{"compound": "ordered GaAs₀.₇₅P₀.₂₅", "space_group": "P4̄3m", "system": "missing As atom", "method": "r²SCAN with HSE06 band edges", "ZPL energy for hole capture by the 0 charge state [eV]": 0.90, "d_FC (hole capture, initial charge state 0) [eV]": 0.74, "average phonon energy for hole capture in charge state 0 [meV]": 12, "lower bound on the HR factor for hole capture at charge 0": 61.4, "ΔE_b (classical, nonradiative hole capture, q = 0) [eV]": 0.01}
{"compound": "TlFe2Se2", "space_group": "Cmcm", "system": "(021) surface, ending in half a plane of Fe over Se, from the bulk band edges", "method": "r2SCAN meta-GGA", "E_vac − E_CBM [eV]": 3.43}
{"compound": "4H-CSi", "system": "B–As defect pair (B_{C}–As_{Si})", "method": "HSE06 hybrid DFT", "total magnetic moment in charge state +1 [μ_B]": 1, "total magnetic moment in charge state 0 [μ_B]": 0}
{"compound": "ordered In₁.₅Ga₀.₅O₃", "space_group": "Ia3̄", "system": "missing O atom", "method": "HSE06 hybrid DFT", "remark": "further charges may be stable", "(2+/+) level relative to the valence band maximum [eV]": 2.53, "(2+/+) level's depth below the conduction band minimum [eV]": 0.22, "(+/0) level relative to the valence band maximum [eV]": 2.61, "(+/0) level's depth below the conduction band minimum [eV]": 0.13}
{"compound": "Sc2Ru5GaSi2", "space_group": "P4/mbm", "system": "dilute Mg solute", "method": "r2SCAN meta-GGA", "remark": "it replaces Sc; with a chemical potential of -1.54 eV for the replaced atom", "enthalpy of solution from the pure element [eV]": 0.12}
{"compound": "AsCdGeP", "space_group": "Cc", "system": "(010) facet, P termination above Ge, from the bulk band edges", "method": "HSE06 hybrid DFT", "E_vac − E_CBM [eV]": 4.30}
{"compound": "ordered Ba₀.₅Sr₀.₅AgSeF", "space_group": "P4mm", "system": "(100) facet, SrAgSeF termination above BaAgSeF, from the bulk band edges", "method": "HSE06 hybrid DFT", "E_vac − E_CBM [eV]": 2.79}
{"compound": "Cu₂MnSe₄Si", "space_group": "Pmn2₁", "system": "neutral missing Cu atom, in the copper-rich limit", "method": "r2SCAN meta-GGA", "E_f [eV]": 0.22}
{"compound": "Mg3BiN", "space_group": "Pm-3m", "system": "N on Bi's site", "method": "r²SCAN with HSE06 band edges", "E_ZPL (electron capture, initial charge +2) [eV]": 0.89, "E_rel (e⁻ capture at q = +2) [eV]": 0.26, "avg. phonon energy (e⁻ capture at q = +2) [meV]": 37, "lower-bound estimate of the Huang–Rhys parameter S for electron trapping in charge state +2": 7.0, "classical barrier for nonradiative electron capture in the +2 charge state [eV]": 0.38, "free-to-bound emission peak (radiative electron capture, initial q = +2) [eV]": 0.63}
{"compound": "La3Ni3Zn", "space_group": "Cmcm", "system": "dilute In solute", "method": "r2SCAN meta-GGA", "remark": "it replaces Zn", "heat of solution ΔH_sol at the solubility limit [eV]": 0.80, "relaxation volume ΔV_rel [Å³ per solute atom]": 10.2}
{"compound": "Sr3NiNb2O9", "space_group": "P-3m1", "system": "(10-11) surface, ending in half a plane of NiO2 over SrO, from the bulk band edges", "method": "r²SCAN+U", "ionisation energy [eV]": 5.67}
{"compound": "As₂Se₃", "space_group": "C2/m", "system": "interstitial H", "method": "r²SCAN+rVV10 with HSE06 band edges", "(+/-) level relative to the valence band maximum [eV]": 0.70, "(+/-) level's depth below the conduction band minimum [eV]": 0.35}